DFT results

| formula | space group | case | functional | share of κ_lat due to interband phonon tunnelling at 600 K (r2SCAN, Boltzmann equation, mass substitution on one element) [%] | Γ_4ph/Γ_total of heat-carrying phonons at 600 K (r2SCAN, BTE, mass of one element changed) [%] | mean free path Λ_50 at which the normalized cumulative κ_lat reaches 0.5 (r²SCAN BTE, one element's mass modified, T = 600 K) [nm] | κ_L along a at 600 K (BTE, r2SCAN, one element's mass modified) [W/(m K)] | phonon thermal conductivity along the b axis at T = 600 K from r²SCAN Boltzmann transport calculations with the mass of one atomic species modified [W/(m K)] | c-axis lattice thermal conductivity at 600 K from the Boltzmann transport equation in r2SCAN with the atomic mass of one element altered [W/(m K)] |
|---|---|---|---|---|---|---|---|---|---|
| Al2SiO5 | I41/amd | temperature: 600, mass of: Al, mass: 52.0 | Boltzmann equation in r2SCAN, with Al's mass set to 52 | 14.92 | 12.4 | 9.8 | 8.66 | 8.66 | 3.72 |
| SrLaAlSiO6 | F-43m | temperature: 600, mass of: Sr, mass: 138.9 | Boltzmann equation in r2SCAN, with Sr's mass set to 138.9 | 14.00 | 9.0 | 10.9 | 6.90 | 6.90 | 6.90 |